Relaxed structures from a DFT study of a vacancy of Si next to interstitial H in SiC (P63mc)

They can include metastable forms and reference structures, such as a clean host or a free molecule. Learned potentials proposed many of the starting structures, and made any amorphous part.

A periodic cell (C200HSi199, charge -2, net moment 1 μB), relaxed in r2SCAN:
400
Lattice="15.3894 0 0 -7.6947 13.3276 0 0 0 20.1543" pbc="T T T"
Si 0 0.001 -0.001
Si 3.077 0.001 0
Si 6.156 0.001 -0.002
Si 12.31 0.001 -0.002
Si -1.539 2.666 0.001
Si 1.538 2.666 0
Si 4.616 2.666 0.001
Si 7.694 2.665 -0.002
Si 10.772 2.664 -0.002
Si -3.077 5.33 0
Si 0 5.331 0
Si 3.077 5.331 0
Si 6.155 5.331 -0.001
Si 9.233 5.33 -0.002
Si -4.617 7.996 -0.001
Si -1.538 7.996 0
Si 1.539 7.996 0.001
Si 4.616 7.996 -0.001
Si 7.694 7.996 -0.001
Si -6.156 10.663 -0.001
Si -3.078 10.663 -0.001
Si 0.001 10.663 -0.002
Si 3.077 10.663 -0.002
C 0.001 0.001 1.887
C 3.077 0.001 1.888
C 6.155 0.001 1.887
C 9.233 0.001 1.885
C 12.312 0 1.887
C -1.539 2.666 1.889
C 1.538 2.666 1.889
C 4.615 2.667 1.889
C 7.694 2.666 1.887
C 10.772 2.666 1.887
C -3.077 5.332 1.888
C 0 5.331 1.89
C 3.077 5.332 1.889
C 6.155 5.332 1.888
C 9.233 5.332 1.886
C -4.617 7.997 1.888
C -1.539 7.996 1.888
C 1.539 7.996 1.889
C 4.617 7.996 1.888
C 7.695 7.997 1.888
C -6.156 10.662 1.888
C -3.079 10.662 1.887
C 0 10.662 1.887
C 3.078 10.662 1.887
C 6.157 10.662 1.886
Si -0.001 1.777 2.522
Si 3.077 1.778 2.522
Si 6.155 1.778 2.52
Si 9.233 1.776 2.521
Si 12.311 1.777 2.522
Si -1.54 4.442 2.523
Si 1.538 4.443 2.522
Si 4.617 4.443 2.521
Si 7.695 4.443 2.519
Si 10.773 4.443 2.519
Si -3.078 7.108 2.521
Si 0 7.109 2.522
Si 3.078 7.109 2.522
Si 6.156 7.109 2.521
Si 9.234 7.108 2.52
Si -4.617 9.774 2.52
Si -1.539 9.774 2.519
Si 1.539 9.775 2.521
Si 4.618 9.774 2.519
Si 7.695 9.774 2.52
Si -6.156 12.44 2.521
Si -3.078 12.439 2.519
Si 0.001 12.441 2.52
Si 3.077 12.441 2.521
Si 6.156 12.439 2.519
C -0.001 1.777 4.416
C 3.077 1.778 4.415
C 6.154 1.779 4.412
C 9.232 1.778 4.41
C 12.31 1.777 4.412
C -1.539 4.442 4.416
C 1.539 4.443 4.416
C 4.616 4.444 4.415
C 7.695 4.445 4.411
C 10.773 4.446 4.409
C -3.077 7.109 4.415
C 0 7.109 4.416
C 3.078 7.11 4.416
C 6.156 7.109 4.414
C 9.234 7.109 4.414
C -4.617 9.774 4.414
C -1.541 9.773 4.41
C 1.539 9.775 4.412
C 4.62 9.773 4.409
C 7.696 9.773 4.413
C -6.156 12.439 4.414
C -3.08 12.439 4.411
C -0.001 12.441 4.41
C 3.076 12.441 4.41
C 6.159 12.438 4.408
Si 3.078 -0.001 5.04
Si 6.155 0 5.039
Si 15.388 -0.001 5.043
Si 1.537 2.665 5.043
Si 4.617 2.666 5.041
Si 7.695 2.667 5.039
Si 10.769 2.667 5.042
Si 13.846 2.663 5.046
Si -0.002 5.332 5.043
Si 3.078 5.333 5.042
Si 6.157 5.332 5.04
Si 9.235 5.331 5.041
Si 12.31 5.33 5.043
Si -4.616 7.997 5.041
Si -1.539 7.999 5.042
Si 1.539 8.001 5.044
Si 4.618 8 5.041
Si 7.696 7.997 5.04
Si -6.155 10.662 5.04
Si -3.077 10.663 5.04
Si -0.002 10.665 5.038
Si 3.081 10.665 5.038
Si 6.157 10.663 5.041
Si 4.617 13.324 5.042
Si 9.233 0.002 5.05
C 0 0 6.927
C 3.077 0 6.926
C 6.151 0.002 6.917
C 9.234 0.006 6.931
C 1.537 2.666 6.929
C 4.615 2.667 6.928
C 7.691 2.671 6.916
C 10.766 2.672 6.911
C 13.846 2.663 6.931
C -3.078 5.331 6.928
C 0 5.332 6.929
C 3.077 5.334 6.929
C 6.156 5.334 6.926
C 9.233 5.332 6.926
C -4.616 7.997 6.928
C -1.538 7.999 6.928
C 1.539 8.002 6.93
C 4.618 7.998 6.927
C 7.696 7.997 6.927
C -6.154 10.662 6.927
C -3.077 10.663 6.927
C -0.005 10.666 6.914
C 3.087 10.663 6.912
C 6.16 10.66 6.926
C 4.622 13.318 6.909
Si 1.537 0.887 7.561
Si 4.619 0.888 7.561
Si 7.696 0.89 7.558
Si 10.787 0.891 7.598
Si 13.84 0.882 7.572
Si 9.235 3.547 7.559
Si 12.3 3.547 7.571
Si -0.006 3.552 7.563
Si 3.077 3.555 7.561
Si 6.158 3.554 7.56
Si -1.541 6.221 7.561
Si 1.538 6.225 7.562
Si 4.618 6.223 7.56
Si 7.697 6.219 7.56
Si 10.773 6.217 7.56
Si -3.076 8.887 7.56
Si 0.001 8.897 7.565
Si 3.08 8.896 7.565
Si 6.157 8.887 7.56
Si 9.235 8.885 7.56
Si -4.615 11.551 7.56
Si -1.533 11.556 7.559
Si 1.546 11.556 7.561
Si 4.615 11.556 7.558
Si 7.695 11.552 7.56
C 7.615 0.932 9.421
C 10.919 0.963 9.38
C 1.545 11.358 9.38
C 4.628 11.55 9.449
C 1.548 0.889 9.455
C 4.608 0.89 9.454
C 13.88 0.879 9.461
C 0 3.555 9.455
C 3.077 3.557 9.455
C 6.151 3.564 9.453
C 9.233 3.553 9.451
C 12.315 3.577 9.46
C -1.536 6.226 9.455
C 1.54 6.223 9.455
C 4.62 6.219 9.454
C 7.697 6.22 9.454
C 10.773 6.222 9.455
C -3.079 8.886 9.455
C -0.008 8.882 9.458
C 3.094 8.876 9.457
C 6.162 8.884 9.454
C 9.236 8.885 9.454
C 7.702 11.549 9.454
C -4.615 11.551 9.455
C -1.542 11.555 9.454
H 8.512 0.439 9.817
Si 0.007 0.001 10.078
Si 3.08 0.003 10.077
Si 6.154 0.005 10.084
Si 12.279 0.018 10.063
Si 10.77 2.617 10.066
Si 1.538 2.666 10.076
Si 4.618 2.666 10.076
Si 7.695 2.667 10.079
Si 13.841 2.658 10.072
Si -3.075 5.332 10.078
Si 0 5.332 10.076
Si 3.078 5.334 10.076
Si 6.157 5.331 10.077
Si 9.237 5.32 10.075
Si -4.616 7.995 10.077
Si -1.538 7.998 10.08
Si 1.542 8.007 10.076
Si 4.622 7.996 10.078
Si 7.697 7.995 10.077
Si -6.154 10.663 10.077
Si -3.073 10.665 10.078
Si 0.005 10.682 10.092
Si 3.085 10.681 10.084
Si 6.154 10.668 10.075
C 1.539 2.665 11.967
C 4.616 2.666 11.967
C 7.695 2.665 11.967
C 10.77 2.662 11.966
C 13.849 2.664 11.967
C -3.079 5.333 11.969
C -0.001 5.332 11.967
C 3.078 5.332 11.967
C 6.158 5.331 11.967
C 9.234 5.329 11.966
C -4.617 7.996 11.968
C -1.541 7.997 11.97
C 1.539 7.999 11.968
C 4.62 7.997 11.969
C 7.697 7.996 11.967
C -6.154 10.661 11.968
C -3.078 10.662 11.969
C -0.004 10.663 11.976
C 3.081 10.663 11.971
C 6.157 10.662 11.967
C -7.692 13.325 11.969
C -4.617 13.326 11.968
C -1.542 13.326 11.971
C 4.615 13.326 11.965
C 1.529 13.319 12.116
Si 9.235 1.725 12.578
Si -0.005 1.776 12.592
Si 3.079 1.776 12.594
Si 6.165 1.772 12.593
Si 12.299 1.768 12.587
Si -1.542 4.438 12.592
Si 1.538 4.443 12.593
Si 4.619 4.441 12.593
Si 7.698 4.431 12.594
Si 10.771 4.425 12.589
Si -3.077 7.106 12.597
Si 0.001 7.111 12.593
Si 3.078 7.112 12.593
Si 6.156 7.107 12.595
Si 9.235 7.103 12.594
Si -4.615 9.774 12.595
Si -1.532 9.779 12.598
Si 1.54 9.787 12.592
Si 4.611 9.782 12.594
Si 7.693 9.775 12.594
Si -6.157 12.44 12.596
Si -3.07 12.442 12.597
Si 6.142 12.445 12.589
Si 0.038 12.461 12.592
Si 3.035 12.466 12.576
C 0 1.777 14.492
C 3.078 1.777 14.493
C 6.157 1.775 14.496
C 9.232 1.8 14.507
C 12.309 1.775 14.494
C -1.539 4.442 14.492
C 1.539 4.443 14.492
C 4.617 4.442 14.493
C 7.693 4.446 14.494
C 10.774 4.445 14.492
C -3.078 7.108 14.495
C 0 7.108 14.493
C 3.078 7.109 14.493
C 6.156 7.108 14.494
C 9.234 7.108 14.493
C -4.618 9.773 14.494
C -1.543 9.769 14.497
C 1.538 9.777 14.496
C 4.62 9.77 14.494
C 7.696 9.773 14.493
C -6.156 12.438 14.495
C -3.084 12.438 14.496
C -0.026 12.425 14.515
C 3.098 12.427 14.507
C 6.159 12.438 14.492
Si 3.078 -0.001 15.113
Si 9.233 -0.001 15.072
Si 1.538 2.664 15.112
Si 4.621 2.663 15.112
Si 7.702 2.665 15.115
Si 10.765 2.665 15.113
Si 13.844 2.662 15.11
Si -0.002 5.331 15.112
Si 3.078 5.332 15.112
Si 6.158 5.33 15.112
Si 9.235 5.328 15.111
Si 12.309 5.329 15.111
Si -4.617 7.996 15.113
Si -1.54 7.997 15.113
Si 1.539 8.003 15.112
Si 4.617 7.999 15.112
Si 7.695 7.996 15.112
Si -6.156 10.662 15.113
Si -3.077 10.662 15.113
Si -0.006 10.667 15.118
Si 3.082 10.67 15.114
Si 6.154 10.664 15.111
Si -1.538 13.321 15.118
Si 4.613 13.321 15.113
Si 7.692 13.326 15.111
C 0 0.001 17.005
C 3.077 0.001 17.006
C 6.151 0.003 17.013
C 9.233 0 16.995
C 12.315 0.002 17.01
C -1.538 2.666 17.005
C 1.538 2.666 17.004
C 4.615 2.666 17.006
C 7.691 2.667 17.01
C 10.776 2.667 17.01
C -3.077 5.33 17.005
C 0 5.331 17.004
C 3.077 5.331 17.004
C 6.155 5.331 17.005
C 9.233 5.331 17.005
C -4.617 7.996 17.005
C -1.539 7.995 17.006
C 1.539 7.995 17.006
C 4.616 7.996 17.005
C 7.695 7.996 17.005
C -6.156 10.662 17.005
C -3.078 10.662 17.006
C 0 10.657 17.013
C 3.078 10.658 17.01
C 6.156 10.662 17.005
Si 1.538 0.889 17.633
Si 4.617 0.89 17.636
Si 7.698 0.886 17.629
Si 10.769 0.886 17.628
Si 13.849 0.889 17.635
Si -0.001 3.554 17.633
Si 3.078 3.554 17.633
Si 6.156 3.553 17.635
Si 9.234 3.551 17.633
Si 12.311 3.552 17.635
Si -1.54 6.219 17.633
Si 1.538 6.22 17.633
Si 4.617 6.22 17.633
Si 7.695 6.218 17.632
Si 10.773 6.218 17.633
Si -3.077 8.885 17.634
Si 0.001 8.885 17.636
Si 3.077 8.886 17.635
Si 6.155 8.886 17.632
Si 9.233 8.885 17.633
Si -4.617 11.551 17.633
Si -1.537 11.552 17.634
Si 1.539 11.555 17.629
Si 4.614 11.552 17.633
Si 7.693 11.551 17.633
C 1.539 0.89 19.531
C 4.615 0.89 19.533
C 7.694 0.889 19.53
C 10.772 0.888 19.529
C 13.852 0.89 19.532
C 0 3.555 19.531
C 3.077 3.555 19.531
C 6.154 3.555 19.532
C 9.233 3.555 19.531
C 12.313 3.555 19.532
C -1.539 6.219 19.531
C 1.539 6.219 19.531
C 4.616 6.219 19.531
C 7.694 6.22 19.53
C 10.773 6.22 19.53
C -3.078 8.885 19.531
C 0 8.883 19.533
C 3.077 8.883 19.532
C 6.155 8.885 19.53
C 9.234 8.885 19.531
C -4.617 11.551 19.531
C -1.54 11.551 19.532
C 1.539 11.551 19.53
C 4.617 11.55 19.531
C 7.695 11.551 19.53
Si 9.234 0 20.152
Si 6.155 10.663 20.152
